Simulation summary

With B2GP-PLYP-D3(BJ)//ωB97X-D3(BJ), we obtain for the gas-phase dissociation CoCp(NMe3) → Co(NMe3) + Cp (remark: not checked against measurements) a bond dissociation energy at 0 K of 3.89 eV.

Calculations on the gas-phase dissociation W(CO)5(py) → W(CO)5 + pyridine (py: pyridine) with r2SCAN-D4//ωB97X-D3(BJ) (remark: not checked against measurements) yield a bond dissociation energy at 0 K of 1.70 eV.

With CCSD(T)//ωB97X-D3(BJ), we obtain for gas-phase CoBr(CO)₃ fragmenting into Co(CO)₃ and atomic bromine (remark: not checked against measurements; some of this molecule's thresholds have a large triples correction; a ground state's spin is unsure; spin-contaminated) a bond dissociation energy at 0 K of 2.97 eV.

With B2GP-PLYP-D3(BJ)//ωB97X-D3(BJ), we obtain for the gas-phase dissociation Pt(OH)(dmap) → Pt(dmap) + OH (dmap: 1-dimethylamino-2-propoxo) (remark: not checked against measurements) a bond dissociation energy at 0 K of 4.08 eV.

Calculations on the gas-phase dissociation SnCl3(NMe2) → SnCl2(NMe2) + Cl with CCSD(T)//ωB97X-D3(BJ) (remark: not checked against measurements) yield a bond dissociation energy at 0 K of 3.36 eV.

Calculations on the gas-phase dissociation SeH(hmds) → SeH + hmds (hmds: bis(trimethylsilyl)amido) with ωB97M-V//ωB97X-D3(BJ) (remark: not checked against measurements) yield a bond dissociation energy at 0 K of 2.52 eV.

Calculations on the gas-phase dissociation Ge(OH)(iPr-amd) → Ge(iPr-amd) + OH (iPr-amd: N,N'-diisopropylacetamidinato) with B2GP-PLYP-D3(BJ)//ωB97X-D3(BJ) (remark: not checked against measurements) yield a bond dissociation energy at 0 K of 4.12 eV.

With ωB97M-V//ωB97X-D3(BJ), we obtain for the gas-phase dissociation ZrH(vinyl)3 → ZrH(vinyl)2 + C2H3 (remark: not checked against measurements) a bond dissociation energy at 0 K of 3.45 eV.

With CCSD(T)//ωB97X-D3(BJ), we obtain for the gas-phase dissociation NiCl2(NCMe) → NiCl2 + MeCN (NCMe: acetonitrile) (remark: not checked against measurements) a bond dissociation energy at 0 K of 0.98 eV.

Calculations on the gas-phase dissociation Hf(NMe2)(OEt) → Hf(NMe2) + OEt with CCSD(T)//ωB97X-D3(BJ) (remark: not checked against measurements; a structure keeps a stray imaginary mode) yield a bond dissociation energy at 0 K of 5.29 eV.

With r2SCAN-D4//ωB97X-D3(BJ), we obtain for the gas-phase dissociation Pt(CO)2(NCMe) → Pt(CO)2 + MeCN (NCMe: acetonitrile) (remark: not checked against measurements) a bond dissociation energy at 0 K of 0.65 eV.

With r2SCAN-D4//ωB97X-D3(BJ), we obtain for gas-phase Cl-atom elimination from YCl₃(thf), leaving YCl₂(thf) (thf: tetrahydrofuran) (remark: not checked against measurements) a bond dissociation energy at 0 K of 5.63 eV.